r²SCAN+D3(BJ)-ATM predicts that HfSi2Ge3N8 [C2/m] has an energy of mixing from Si3Ge3N8 and Hf3Ge3N8 in the R-3m structure of 117.0 meV/atom. HSE12s+SOC predicts that ordered HfSi0.5Ge1.5N4 [#12] (remark: doubtful: it includes the strain energy of another functional's geometry) has an energy of mixing from Si3Ge3N8 and Hf3Ge3N8 in the R-3m structure of 118.6 meV/atom.